Computed values

r2SCAN+rVV10 run on luzonite-type InGa₃As₄ finished: largest principal value of the r2SCAN BTE lattice thermal conductivity tensor at room temperature = 24.37 W m⁻¹ K⁻¹
r²SCAN run on Ga₄SnSb₂Se (I4̄2m) finished: largest principal value of the r2SCAN BTE lattice thermal conductivity tensor at room temperature = 10.33 W m⁻¹ K⁻¹, lattice thermal conductivity enhancement on isotopic purification at room temperature (r2SCAN) = 1.74 %
r²SCAN run on Ca2BeSi2O7 (P-421m) finished: largest principal value of the r2SCAN BTE lattice thermal conductivity tensor at room temperature = 3.90 W m⁻¹ K⁻¹
r²SCAN run on LaOS (Cmce) finished: largest principal value of the r2SCAN BTE lattice thermal conductivity tensor at room temperature = 7.05 W m⁻¹ K⁻¹